Simulation summary

Calculations on ordered K1.5Na0.5Po in Ibam, #72 with r²SCAN+rVV10 yield a mean Bader basin volume (K) of 25.8 Å³, a mean Bader basin volume (Na) of 11.6 Å³ and a mean Bader basin volume (Po) of 75.7 Å³.

With DFT-r2SCAN, we obtain for ScPdLaS3 in P21/m, #11 a mean Bader charge (La) of 1.84 e, a mean Bader charge (Pd) of -0.12 e, a mean Bader charge (Sc) of 1.81 e and a mean Bader charge (S) of -1.18 e.

Calculations on Ca2InN in R-3m with DFT-r2SCAN yield a width of hyperbolic range of 1.99 eV and a mean interband ε2 from 800 to 2500 nm of 14.

With r²SCAN+rVV10, we obtain for Rb2PbInCl5 in Cmc21 an electrons per atom (filled shells, Rb 4p) of 6.0, a band centre from the valence band top (filled shells, Rb 4p) of -10.83 eV, an electrons per atom (filled shells, Pb 6s) of 2.0, a band centre from the valence band top (filled shells, Pb 6s) of -7.27 eV, an electrons per atom (filled shells, Pb 6p) of 1.3 and an electrons per atom (filled shells, In 5s) of 1.8.